Calculated properties

With hybrid DFT (HSE06), we obtain for Zr migration by the interstitial mechanism in 3C-SiC (space group F-43m) (path: the lowest for long-range travel, charge +2) (remark: a change of spin could lower the barrier; not checked against measurements) a migration energy barrier of 1.75 eV.
Calculations on rhodium interstitial migration in zirconium nitride (ZrN) (space group Fm$\bar{3}$m) with PBEsol on r2SCAN geometries (remark: not checked against measurements) yield an activation energy for migration in three dimensions of 0.39 eV, a transition-state solution energy of Rh, highest saddle, vs. elemental bulk Rh of 8.50 eV, an energy of the true interstitial relative to the lowest-energy configuration, in which it occupies a host site of 0.25 eV and a direct interstitial hopping barrier (no intermediate substitutional configuration) of 0.14 eV.
With optB86b-vdW on r2SCAN geometries, we obtain for silver interstitial migration in trimolybdenum silicide (Mo$_3$Si) (space group Pm$\bar{3}$n) (remark: not checked against measurements) an activation energy for migration in three dimensions of 1.13 eV, a transition-state solution energy of Ag, highest saddle, vs. elemental bulk Ag of 8.83 eV, an energy of the true interstitial relative to the lowest-energy configuration, in which it occupies a host site of 0.05 eV and a direct interstitial hopping barrier (no intermediate substitutional configuration) of 1.25 eV.
With DFT (r2SCAN), we obtain for cobalt diffusing by the vacancy mechanism in trinickel silicide (Ni$_3$Si) (space group Pm$\bar{3}$m) (occupying the Ni lattice site, associated with a missing Ni atom) (remark: not checked against measurements; an upper bound; activation energies built on it missed their lab check) an activation energy for migration in three dimensions of 1.16 eV and a peak energy of the highest impurity–vacancy exchange step, measured from the most strongly bound impurity–vacancy pair of 1.07 eV.
Calculations on tungsten interstitial migration in zirconium disilicide (ZrSi$_2$) (space group Cmcm) (c < a < b setting) with optB86b-vdW on r2SCAN geometries (remark: not checked against measurements) yield a migration energy in the (010) plane of 3.18 eV, an E$_m$ (3D), upper bound of 5.70 eV and a transition-state solution energy of W, highest saddle, vs. elemental bulk W of 5.27 eV.
With DFT (r2SCAN), we obtain for diffusion of the interstitial B along the Σ11 (113)[1-10] symmetric tilt grain boundary in fluorite CoSi2 (remark: not checked against measurements) an E$_m$ along [1$\bar{1}$0] of 1.48 eV.
With DFT (r2SCAN), we obtain for $\mathrm{V_{Au}}$ migration in gold (Au) (space group Fm$\bar{3}$m) (diffusion of a constituent element) (remark: not checked against measurements) an activation energy for migration in three dimensions of 0.51 eV.
With DFT (r2SCAN), we obtain for diffusion of the interstitial B in bulk Al3Sc (remark: this method missed its lab check) an activation energy for migration of 1.74 eV.